Calculated properties

Calculations on AgSn5As4 (space group I4/mmm) with DFT (r2SCAN) yield a N(EF) including spin-orbit coupling of 0.38 per eV per atom.